Crystal	Symmetry	System	Method	Remark	E_vac − EF [eV]
Y3Si	-	(010)-oriented film, t ≈ 14 Å, outermost Y atoms replaced with Lu	DFT-HSE06	doubtful: this k-mesh is coarse for a metal	3.3
(010)-oriented Ni7Al3 surface	C2/m, no. 12	3.6 Å slab	DFT-PBEsol	-	4.8
(110)-oriented NbRh4Al5 surface	P4/mmm, no. 123	6.3 Å slab	DFT-PBEsol	-	4.7
(110)-oriented Sr2AgBi surface	Fm-3m, no. 225	8.4 Å slab	PBEsol+D3(BJ)	-	2.5
ordered As2S1.5Te1.5	-	P_Te (6-fold site) in a sheet, 1 out of 6	PBEsol+D3(BJ)	doubtful	5.8
SrCrNiP2	I-4m2	(100) surface, 3.8 Å film	DFT (LDA)	-	4.3
Lu2BiO2	-	(101)-oriented film, around 7 Å in thickness, indices relative to the ordered structure's axes	DFT-PBEsol	doubtful	2.9
LiO3 (lithium ozonide)	Imm2, no. 44	(100) slab, 4.1 Å slab	DFT-r2SCAN	-	5.4
(010)-oriented MgZn6Ga2 surface	Immm, no. 71	3.7 Å slab	r2SCAN+D3(BJ)	-	4.0
(100)-oriented ScZnSn surface	Pnma, no. 62	13.3 Å slab	DFT-PBEsol	-	4.4
(110)-oriented NbPd3Zn2 surface	P4/mmm, no. 123	4.0 Å slab	DFT-r2SCAN	-	4.4
(110)-oriented SrCa2Au surface	P4mm, no. 99	8.0 Å slab	r2SCAN+SOC	-	2.7